When an O atom (neighbours Ga at 1.84 Å (which has 3 O), Ga at 1.89 Å (4 O), In at 2.18 Å (6 O); 3.28 Å from the defect) at an O vacancy (charge +1; the missing O was bonded to 1 Ga and 2 Zn; nearest metals Ga at 1.8 Å, Zn at 2.0 Å, Zn at 2.8 Å, Zn at 3.0 Å and Zn at 3.3 Å) in amorphous In-Ga-Zn oxide (In:Ga:Zn = 2:1:1) is calculated with HSE06 on r2SCAN geometries (remark: a learned potential made the glass; this form is never the stable one in HSE06), the s-orbital spin population in the atom's PAW sphere is 0.005 electrons and the n<sub>p</sub>↑ − n<sub>p</sub>↓ within the atomic PAW sphere is 0.054 electrons.

We ran r2SCAN on a substitutional indium dopant paired with a substitutional carbon dopant in Si (in its lowest form at each charge) and found that its relaxation volume ΔV<sub>rel</sub> of the 0 charge state is -12.1 Å3, its min. slope of formation energy vs. (001) biaxial tensile strain across orientational variants of the defect, charge 0 is 62 meV/%, its upper bound over defect orientations of the formation energy change per unit tensile biaxial strain in the (001) plane, defect charge 0 is 108 meV/%, its dE_f/dε for uniaxial stress ∥ [110] (ε > 0 in tension, q = 0, min. over orientations) is 13 meV/% and its rate of change of the formation energy with uniaxial-stress tensile strain along [110], q = 0, highest value over orientations is 88 meV/%.

When the gas-phase electron-impact dissociative ionization e + LuCl<sub>3</sub> → LuCl<sub>2</sub>⁺ + Cl + 2e is calculated with PBE0-D3(BJ)//ωB97X-D3(BJ) (remark: not checked against measurements), the thermochemical threshold at 0 K is 12.10 eV.

We ran r2SCAN on spinel CuCo<sub>2</sub>S<sub>4</sub> (r2SCAN structure) and found that its average Fermi velocity is 2.61 ×10⁵ m/s.

When CHC adsorbed on the Si-terminated NiSi<sub>2</sub>(111) surface is calculated with rev-vdW-DF2 (remark: this method missed its lab check), the formation energy w.r.t. CH<sub>4</sub>(g) + H<sub>2</sub>(g) is 3.74 eV.

When a Ga atom (bonded to 4 O and 1 H; to 5 O without the defect; 1.94 Å from the defect) at an O vacancy holding one H (charge -1; as H on metal; the missing O was bonded to 3 Ga; nearest metals Ga at 1.9 Å, Ga at 1.9 Å, Ga at 2.3 Å, Zn at 3.2 Å and Ga at 3.3 Å) in amorphous ternary oxide containing gallium and zinc in a mole ratio of 2 to 1 is calculated with HSE06 on r2SCAN geometries (remark: such values missed their lab check; a learned potential made the glass; metals trap two of the electrons, and in HSE06 such forms are almost never as stable as charge +1), the nuclear quadrupole coupling constant C_Q of ⁷¹Ga is 28.1 MHz.

When In2O3 (Ia-3) with Hf on 3.12% of the In sites (9.5×10²⁰ cm⁻³) (periodic array of neutral dopants, site beside 6 O, at the undoped r2SCAN lattice, site symmetry 2, no spin-orbit coupling) is calculated with r2SCAN (remark: not checked against measurements; another form is close in energy, and other methods may prefer it), the E<sub>F</sub> − E<sub>C</sub> (rigid-band approximation, undoped host at the same electron concentration) is 1.207 eV and the Fermi-level DOS of the undoped crystal in the rigid-band approximation (RBA) at the same electron density n is 1.6e+21 per eV per cm³.

We ran transition-state theory on r2SCAN+rVV10 on bis(ethylcyclopentadienyl)ruthenium adsorbed on a full inhibitor layer of 1,2,4-triazole (bound by triazole → C2H2N3* + ½ H2; 5.6 per nm²) on bare TiN(100) slab (1.78 nm² cell, gas at 10 Pa) (remark: not checked against measurements; with estimated vibrations) and found that its log10 of the equilibrium fractional coverage by the intact molecule at 250 °C, ignoring reactions is -5.5.

We ran r2SCAN on a Ga atom (bonded to 4 O; 3.80 Å from the defect) at interstitial H (charge -1; as a hydroxyl; nearest metals Zn at 2.5 Å, Zn at 2.6 Å, In at 2.7 Å, In at 2.8 Å and Zn at 2.9 Å) in amorphous InGaZnO_x (In/Ga/Zn molar ratio 1/1/4) (remark: not checked against measurements; a learned potential made the glass; it may ionize in a larger cell; metals trap two of the electrons, and in HSE06 such forms are almost never as stable as charge +1; without the cell's charged background, about 0.2 eV higher per unit of positive charge; with the core hole its sign may differ) and found that its initial-state Ga 1s core-level shift (CLS) from the mean Ga binding energy in the defect-free film is -0.16 eV and its initial-state Ga 1s core-level binding energy shift relative to the same atom in the defect-free structure is 0.00 eV.

We ran a collision-limit estimate on r2SCAN-D4//PBE0-D3(BJ) on the gas-phase reaction ScCp2Me → ScCp2 + Me (remark: not checked against measurements) and found that its log10 of the upper-bound first-order rate constant (s⁻¹) in the high-pressure limit at 200 °C is -8.2, its log10 of the upper-bound first-order rate constant (s⁻¹) in the high-pressure limit at 300 °C is -3.6 and its log10 of the upper-bound first-order rate constant (s⁻¹) in the high-pressure limit at 400 °C is -0.4.

We ran LDA on wurtzite GaN containing 16.7 at.% boron relative to total cations ((0001) film at 0% biaxial strain, one quasi-random Ga40B8N48 cell) (remark: not checked against measurements) and found that its cell parameter a is 3.049 Å and its c-axis length is 4.985 Å.

We ran r2SCAN on O interstitial in amorphous In-Ga-Zn-O (In:Ga:Zn = 1:2:1) (at a site where it rests at charge 0 as a peroxide ion, with O bonded to Zn at 2.04 Å, Zn at 2.04 Å, Zn at 2.05 Å, and O bonded to Ga at 2.01 Å, In at 2.20 Å) (remark: a learned potential made the glass; not checked against measurements, and a related check on crystals missed; a single hole may be bound too weakly; one site in one model) and found that its (0/-) level's depth below the conduction band minimum is 0.68 eV and its (0/-) level relative to the valence band maximum is 0.89 eV.

When gaseous WCl5(OtBu) is calculated with PBE0-D3(BJ), the μ is 5.66 D, the HOMO level is -8.54 eV, the computed E<sub>gap</sub> (HOMO-LUMO) is 3.93 eV, the zero-point correction is 349.1 kJ/mol, the standard absolute molar entropy, 298 K is 541 J/(mol K) and the harmonic frequency of the strongest IR band is 1040 cm^-1.

We ran LAK on r2SCAN geometries on an O atom (bonded to 3 In; to 4 In without the defect; 3.60 Å from the defect) at an O vacancy (charge 0; the missing O was bonded to 3 In and 1 Zn; nearest metals In at 1.5 Å, In at 2.0 Å, Zn at 2.8 Å, In at 2.8 Å and In at 3.3 Å) in amorphous InGaZnO<sub>4</sub> with a low mass density of 5.24 g cm⁻³ (remark: such values missed their lab check; a learned potential made the glass; the sign means little, as η is near 1) and found that its ¹⁷O quadrupole coupling C_Q (eQV_zz/h) is -2.75 MHz.

When Te on O's site in monoclinic HfO2 in P21/c (on the O site with 3 Hf neighbours at a mean 2.08 Å, net spin 1 μB at charge +1 and 0 μB at charge 0) is calculated with DD-r2SCAN (remark: it has rearranged away from the named sites; one charge is never the lowest (negative U); such values missed their lab check), the E<sub>em</sub> for electron capture at q = +1 (vertical, if radiative) is 2.33 eV and the vertical absorption energy for exciting an electron from the defect at charge 0 to the conduction band is 4.49 eV.

We ran r2SCAN+rVV10 on the reaction Hf(NO3)4 → HfN4O12* (with its ring open) at a full inhibitor layer of bis(dimethylamino)dimethylsilane (bound by SiMe2(NMe2)2 → SiC6H17N2* + ½ H2; 1.9 per nm²) on clean Ru(0001) (1.57 nm² cell) (remark: the inhibitors move aside, over an unknown barrier) and found that its partial charge of the reacting O atom at the transition state from Bader analysis is -0.94 e and its partial charge of the reacting N atom at the transition state from Bader analysis is 0.33 e.

When [Mo(NH<sub>3</sub>)(OH)(H<sub>2</sub>O)<sub>4</sub>]2+ in water (octahedral, quartet) is calculated with ωB97M-V/SMD//B3LYP-D4 with no outer waters, the IAO charge on Mo is 1.50 e, the intrinsic atomic orbital charge on the ammonia ligand is 0.28 e, the IAO partial charge of the OH ligand is -0.55 e, the ⟨q<sub>IAO</sub>⟩ of the H₂O ligands is 0.19 e, the net atomic charge of the most positive H from IAO population analysis is 0.447 e and the atomic spin population of molybdenum is 2.86.

When the Σ75 (7-51)[11-2] symmetric tilt grain boundary in fcc Al is calculated with RPBE (remark: the same calculation in r2SCAN missed its lab check), the grain boundary energy is 0.412 J/m^2.

When the aqueous half-reaction [TiO(H2O)5]²⁺ + e⁻ ⇌ [Ti(OH)2(H2O)4]⁺ is calculated with PBE0-D3(BJ)/SMD//B3LYP-D4 with 12 explicit outer waters (remark: the method's mean absolute error on like measurements is 0.19 V), the standard redox potential (vs. SHE) is -0.02 V.

When the reaction C6H4N3* + H2O → benzotriazole + OH* at a full inhibitor layer of benzotriazole (bound by benzotriazole + OH* → C6H4N3* + H2O; 2.1 per nm²) on a-SiO<sub>2</sub> (4.1 OH/nm²) (1.45 nm² cell, gas at 10 Pa) is calculated with transition-state theory on optB88-vdW//r2SCAN+rVV10 (remark: r2SCAN+rVV10 missed its lab check on layers' densities and losses; a higher saddle may lie on the way; one patch of a glass that a learned potential made; the slab has a lower form), the log10 of the net rate per site in s⁻¹ at 150 °C, for this reaction in the absence of competing ones is 0.1, the log10 of the net rate per site in s⁻¹ at 250 °C, for this reaction in the absence of competing ones is 0.2, the log10 of the net rate per site in s⁻¹ at 350 °C, for this reaction in the absence of competing ones is 0.3 and the log10 of the net rate per site in s⁻¹ at 450 °C, for this reaction in the absence of competing ones is 0.3.

When a monolayer of ZrSe<sub>2</sub> atop a polar Ga<sub>2</sub>Se<sub>3</sub> monolayer isostructural with α-In<sub>2</sub>Se<sub>3</sub> (1×1 on 1×1 cells, the polar layer strained to fit, the polar layer's dipole towards ZrSe2, which lies on its fourfold side) is calculated with rev-vdW-DF2 with spin-orbit coupling (remark: not checked against measurements; rough, as the gap is nearly or fully closed), the valence band offset (ZrSe<sub>2</sub> VBM minus polar-layer VBM) is -0.251 eV, the ZrSe<sub>2</sub> VBM with respect to the vacuum level below the polar layer is -6.333 eV and the lowest conduction-band energy of ZrSe<sub>2</sub> referred to the vacuum on the polar-layer side of the heterostructure is -6.087 eV.

We ran r2SCAN with spin–orbit coupling + Boltzmann transport with a constant mean free path on tetragonal YSi<sub>2</sub> (r2SCAN structure) (remark: the same calculation in r2SCAN missed its lab check) and found that its ordinary R<sub>H</sub> (B ∥ a, B → 0, 295 K) is -0.840 ×10⁻¹⁰ m³/C, its low-field ordinary R<sub>H</sub> (295 K, H ∥ c) is -4.63 ×10⁻¹⁰ m³/C and its 295 K ordinary Hall coeff. (low field, avg. over directions, − for electrons, + for holes) is -2.10 ×10⁻¹⁰ m³/C.

We ran scalar-relativistic r2SCAN on a neutral Cl atom interacting with a neutral V atom in vacuum (lowest electronic state found) and found that its ε<sub>HOMO</sub>(R = 1.1 Å) is -4.43 eV, its ε<sub>HOMO</sub>(R = 1.2 Å) is -3.94 eV, its ε<sub>HOMO</sub>(R = 1.3 Å) is -3.69 eV, its ε<sub>HOMO</sub>(R = 1.4 Å) is -3.71 eV, its ε<sub>HOMO</sub>(R = 1.5 Å) is -3.27 eV and its ε<sub>HOMO</sub>(R = 1.6 Å) is -3.42 eV.

We ran r2SCAN on polar orthorhombic (Pca21) ZrO2 with Ce on 6.25% of the cation sites ((001) film at 0% biaxial strain, one quasi-random Zr30Ce2O64 cell, single domain, axis 1 the long one and 3 along the polarization as counted from fluorite) (remark: not checked against measurements) and found that its C11 is 340 GPa, its C22 is 380 GPa, its C33 is 374 GPa, its C23 is 128 GPa, its C13 is 104 GPa and its C12 is 134 GPa.

We ran ωB97M-V//ωB97X-D3(BJ) on gaseous TaClBr⁻ (triplet, anion of: bromochlorotantalum) (remark: the singlet is spin-contaminated, so the true gap is probably about twice this; a ground state's spin is unsure) and found that its S–T gap E<sub>singlet</sub> − E<sub>triplet</sub> (without ZPVE) is 0.32 eV.

We ran r2SCAN-D4/SMD//B3LYP-D4 with no outer waters on the aqueous conversion of [La(OH)(H2O)7]²⁺ (dodecahedral, singlet) to [La(OH)(H2O)5]²⁺ (octahedral, singlet) (balanced by liquid water) (remark: not checked against measurements) and found that its standard Gibbs energy difference (products − reactants) at 25 °C is 15.8 kJ/mol.

We ran transition-state theory on optB88-vdW//r2SCAN+rVV10 on butanethiol adsorbed on bare Ir(111) (1.02 nm² cell) (remark: not checked against measurements) and found that its activation energy for molecular desorption from the Arrhenius equation at 250 °C is 1.62 eV, its lg(k<sub>des</sub>/s⁻¹), molecular desorption, T = 150 °C is -1.2, its lg(k<sub>des</sub>/s⁻¹), molecular desorption, T = 250 °C is 2.5, its lg(k<sub>des</sub>/s⁻¹), molecular desorption, T = 350 °C is 5.0 and its lg(k<sub>des</sub>/s⁻¹), molecular desorption, T = 450 °C is 6.8.

When solid Fe(tmeda)(hfac)2 (molecular crystal, space group P21/c, 4 formula units per primitive cell) is calculated with rev-vdW-DF2 (remark: this method missed its lab check on differences between like compounds; this functional's sublimation energies depend on the pseudopotentials), the magnitude of the static lattice energy (vibrations neglected) is 131.7 kJ/mol, the estimated sublimation enthalpy ΔH<sub>sub</sub> at 298 K (static ΔE<sub>sub</sub> − 2RT) is 126.7 kJ/mol, the static sublimation energy without molecular relaxation is 140.9 kJ/mol and the single-molecule energy change on optimisation in vacuo from the solid-state geometry is -9.2 kJ/mol.

When WF6 adsorbed on bare Si0.5Ge0.5(100), with buckled dimers (p(2×2)) (coverage 0.82 per nm², reacted: split into WF5 (on Ge and Si) and F (on Si), 1 W-F bond opened) is calculated with HSE06-D3//r2SCAN+rVV10 (remark: the same calculation in r2SCAN+rVV10 missed its lab check; one random arrangement of the alloy; other products may be lower), the energy change on reactive adsorption of the gas-phase molecule (negative if exothermic) is -2.19 eV.

When Ni<sub>5</sub>Al<sub>3</sub> in Cmmm (averaged over orientations, single crystal with fully diffuse surfaces, with the a axis shorter than b) is calculated with RPBE + a Boltzmann size-effect model (remark: not checked against measurements; its bulk resistivity comes from a calculation that missed its lab check), the thin-film resistivity at 295 K and 5 nm thickness is 28.7 μΩ cm, the thin-film resistivity at 295 K and 10 nm thickness is 22.2 μΩ cm, the thin-film resistivity at 295 K and 20 nm thickness is 18.7 μΩ cm and the thin-film resistivity at 295 K and 50 nm thickness is 16.7 μΩ cm.

We ran LC-ωPBE-D3(BJ)/SMD//B3LYP-D4 on aqueous In-N scission with HCl as the etching species (In(OH)<sub>2</sub>(H<sub>2</sub>O)-NH<sub>2</sub> cluster for InN) (3 further explicit waters, etchant at 1 mol/L, its parts already together, a path on which the metal first binds the new group) (remark: this method missed its lab check; the metal has fewer neighbors than in many solids, so may react far more easily than its film; the metal may hold too few waters; ωB97M-V's barriers on metals are below measured ones) and found that its effective activation Gibbs energy at 25 °C (maximum rise above the lowest preceding minimum, reactants included) is 48.5 kJ/mol and its log10 of the Eyring rate constant per bond (s⁻¹) at 25 °C and 1 M preassociated etchant is 4.3.

When the gas-phase dissociation InF3(PMe3) → InF2(PMe3) + F is calculated with B2GP-PLYP-D3(BJ)//ωB97X-D3(BJ) (remark: not checked against measurements), the dissociation energy at 0 K is 4.83 eV.